First-principles data

B2GP-PLYP-D3(BJ)//ωB97X-D3(BJ) run on dissociation of gas-phase GaCl(NH3) on electron capture into neutral Cl and a loose fragment complex of overall formula Ga(NH3)⁻ (remark: not checked against measurements) finished: thermochemical threshold energy at 0 K = 4.76 eV
PBE0-D3(BJ)//ωB97X-D3(BJ) run on gas-phase DI channel e⁻ + InF3(C2H4) → 2e⁻ + InF2(C2H4)⁺ + F (remark: not checked against measurements) finished: thermochemical threshold energy at 0 K = 12.23 eV
r2SCAN-D4//ωB97X-D3(BJ) run on gas-phase dissociative ionization e⁻ + Mo(MeCp) → Mo + MeCp⁺ + 2 e⁻ (remark: not checked against measurements; a ground state's spin is unsure) finished: thermochemical threshold energy at 0 K = 9.82 eV
CCSD(T)//ωB97X-D3(BJ) run on electron-attachment-induced fragmentation of vapor-phase MoH2F4 into MoH2F3⁻ and neutral F (remark: not checked against measurements; a large triples correction) finished: thermochemical threshold energy at 0 K = 1.44 eV